indium aluminum antimonide (InAl2Sb3) (Cc, No. 9), Al interstitial / r²SCAN+rVV10 with HSE06 band edges (remark: further charges may be stable) / ZPL position for electron capture by a center of charge +2: 1.19 eV / reorganization energy for electron capture by the q = +2 defect: 0.07 eV / peak photon energy emitted if electron capture by the +2 charge state is radiative: 1.12 eV / full width at half maximum of the emission band at 300 K for electron capture at charge +2: 0.14 eV
Ta-Pd compound TaPd2 (Immm, No. 71), (110) face, TaPd2-terminated, with TaPd2 beneath / r²SCAN / vacuum work function: 4.78 eV
stannite-type silver zinc tin sulfide, Zn vacancy defect / r²SCAN with HSE06 band edges (remark: further charges may be stable) / N_unpaired (q = 0): 2 / N_unpaired (q = -1): 1 / N_unpaired (q = -2): 0.00
calcium magnesium copper antimonide (Ca3Mg2Cu2Sb4) (P-3m1, No. 164), (10-11) face, Cu-terminated, with Sb, Ca, Mg and Sb beneath, from the bulk band edges / r²SCAN+rVV10 / ionization energy: 3.47 eV
AgCuAl2S4 (I-42m), (102) surface, ending in S over AgCuAl2S2 / r²SCAN / outward relaxation of surface S atoms relative to the slab center: 0.39 Å
bixbyite yttrium oxide, Ge–vacancy complex (Ge_Y–v_O) / PBE0 / (+3/+1) CTL above the VBM: 3.10 eV / (+1/-1) CTL above the VBM: 4.70 eV / (-1/-2) CTL above the VBM: 4.99 eV / (-2/-3) CTL above the VBM: 5.44 eV
SrV3O9 (C2221), (010) surface, ending in 2 O over 2 V / r²SCAN / calculated surface bandgap E_g: 0.67 eV
Ca4Al2Si2O11 (C2, No. 5), Ca vacancy defect, at (0, 0, 0), Wyckoff 2a / r²SCAN with HSE06 band edges (remark: further charges may be stable) / (-1/-2) CTL above the VBM: 1.80 eV / (-1/-2) CTL below the CBM: 4.77 eV
Mg-Ag-In compound Mg4Ag2In5 (P2/m, No. 10), (100) face, terminated by half a plane of In, with In and In beneath / r²SCAN / vacuum work function: 4.13 eV
NaPb2IO6 (P21/c, No. 14), (10-1) face, O-terminated, with O and O beneath, from the bulk band edges / r²SCAN / EA: 2.55 eV
monoclinic ZrO2 (P21/c), Ga on Zr's site next to Sr on Zr's site / HSE (remark: the host may rearrange around Ga_Zr–Sr_Zr(0); the host may rearrange around Sr_Zr(0)) / E_bind for Ga_Zr[0] + Sr_Zr[0] -> (Ga_Zr–Sr_Zr)[0] (energy cost of separating the pair): 1.27 eV
pseudobrookite ferric titanate, (100) face, Fe2TiO5-terminated, with Fe2TiO5 beneath, from the bulk band edges / r²SCAN+U / ionization energy: 6.37 eV